Computed values

Task: estimate the r2SCAN+rVV10 result for the (152) surface plane of orthorhombic HgGa4As4Se [Imm2, no. 44].
Answer: surface energy γ 0.71 J/m^2

Q: What does PBEsol give for the (102) surface plane of orthorhombic ScCoGe [Pnma, no. 62] (NM calculation)?
A: The surface energy γ is 1.87 J/m^2.

Task: estimate the r2SCAN result for the (010) surface plane of monoclinic Ga2AlAsSe3 [Cm, no. 8].
Answer: surface energy γ 0.50 J/m^2

Task: estimate the r2SCAN result for the (10-11) surface plane of trigonal RaSr2O3 [P-3m1, no. 164].
Answer: surface energy γ 0.60 J/m^2

Q: What does r2SCAN give for the (101) surface plane of tetragonal Cu2MnSiS4 [I-4, no. 82] (remark: may be polar)?
A: The surface energy γ is 0.58 J/m^2.

Task: estimate the r2SCAN+rVV10 result for the (0001) surface plane of 1T-niobium diselenide [P-3m1, no. 164].
Answer: surface energy γ 0.21 J/m^2

Task: estimate the r2SCAN result for the (110) surface plane of cubic PdAg [Pm-3m, no. 221].
Answer: surface energy γ 1.26 J/m^2

Q: What does r2SCAN give for the (10-10) surface plane of hexagonal Zr2Fe3Al [P6_3/mmc, no. 194]?
A: The surface energy γ is 2.26 J/m^2.

Q: What does r2SCAN give for the (103) surface plane of tetragonal Hf2NbAl [P4/mmm, no. 123]?
A: The surface energy γ is 2.06 J/m^2.

Task: estimate the r2SCAN+rVV10 result for the (01-18) surface of InF3 [R-3c].
Answer: surface energy γ 0.98 J/m^2

Q: What does r2SCAN give for the (100) surface of TiAs [Fm-3m]?
A: The surface energy γ is 0.68 J/m^2.

Q: What does r2SCAN+rVV10 give for the (211) surface plane of cubic Sc3BiO [Pm-3m, no. 221]?
A: The surface energy γ is 0.87 J/m^2.

Q: What does r2SCAN+rVV10 give for the (01-18) surface plane of rhombohedral CdAlSbS [R3m, no. 160]?
A: The surface energy γ is 0.68 J/m^2.

Q: What does r2SCAN give for the (111) surface plane of cubic V6CoNi [Pm-3, no. 200] (NM calculation)?
A: The surface energy γ is 3.18 J/m^2.

Task: estimate the r2SCAN result for the (112) surface of KNaLaNbO5 [P4/nmm].
Answer: surface energy γ 0.69 J/m^2

Q: What does r2SCAN give for the (111) surface plane of monoclinic Ba3HfTa4O15 [Pc, no. 7]?
A: The surface energy γ is 1.21 J/m^2.

Q: What does r2SCAN give for the (100) surface plane of tetragonal KSrNb2O6 [P4/mmm, no. 123]?
A: The surface energy γ is 1.10 J/m^2.

Task: estimate the r2SCAN result for the (211) surface plane of cubic Zr3Ni3Sb4 [I-43d, no. 220] (NM calculation) (remark: may be polar).
Answer: surface energy γ 1.34 J/m^2

Task: estimate the r2SCAN result for the (110) surface plane of orthorhombic trisodium vanadate [Pmn2_1, no. 31].
Answer: surface energy γ 0.41 J/m^2

Q: What does r2SCAN give for the (130) surface plane of orthorhombic Nb5Bi [Cmmm, no. 65]?
A: The surface energy γ is 1.79 J/m^2.

Task: estimate the r2SCAN result for the (113) surface plane of tetragonal Pd2Cu5Ga [P4/mmm, no. 123].
Answer: surface energy γ 1.56 J/m^2

Task: estimate the r2SCAN+rVV10 result for the (110) surface plane of tetragonal Na2ZnSiTe4 [I-42m, no. 121] (remark: may be polar).
Answer: surface energy γ 0.73 J/m^2

Q: What does r2SCAN give for the (112) surface plane of tetragonal LaHfPd6 [P4/mmm, no. 123]?
A: The surface energy γ is 1.50 J/m^2.

Task: estimate the r2SCAN result for the (20-21) surface of Ti2Co12P7 [P-6].
Answer: surface energy γ 2.05 J/m^2

Task: estimate the r2SCAN+rVV10 result for the (201) surface of SrZrN2 [P4/nmm].
Answer: surface energy γ 1.34 J/m^2

Q: What does r2SCAN+rVV10 give for the (001) surface plane of triclinic GeSiTe3 [P-1, no. 2]?
A: The surface energy γ is 0.11 J/m^2.

Q: What does r2SCAN+rVV10 give for the (001) surface of Dy2ZnS4 [Pnma]?
A: The surface energy γ is 0.89 J/m^2.

Task: estimate the PBEsol result for the (111) surface plane of orthorhombic MgCrB4 [Pbam, no. 55].
Answer: surface energy γ 2.78 J/m^2

Task: estimate the r2SCAN result for the (31-2) surface plane of monoclinic ScZr4N4 [C2/m, no. 12].
Answer: surface energy γ 1.56 J/m^2

Q: What does r2SCAN+rVV10 give for the (11-2) surface plane of monoclinic Ga2S5 [C2/m, no. 12] (remark: perhaps lowered by a distortion)?
A: The surface energy γ is 0.19 J/m^2.

Task: estimate the r2SCAN+rVV10 result for the (101) surface plane of tetragonal CdZnSn2As4 [I-4, no. 82].
Answer: surface energy γ 0.78 J/m^2

Q: What does r2SCAN give for the (211) surface plane of cubic Zr3Zn3C [Fd-3m, no. 227]?
A: The surface energy γ is 1.90 J/m^2.